Within DFT-HSE06, the selenium-hydrogen pair (Se_As–H_i) in zinc blende GaAs (charge +1, spin 1/2, about C3v symmetry, nucleus: As with 4 Ga at 2.44 to 2.45 Å, 8.56 Å from the atom with the most spin, mean of 3 alike) (remark: this charge is never the stable one; the isotropic part lacks core polarization; in a test radical the isotropic part was over 25% off the all-electron value) is found to have a ⁷⁵As hyperfine principal component A1 (ordered by increasing magnitude) of 15.1 MHz, a ⁷⁵As principal hyperfine coupling constant of intermediate magnitude of 15.6 MHz and a ⁷⁵As hyperfine principal component Azz (largest in magnitude) of 27.2 MHz.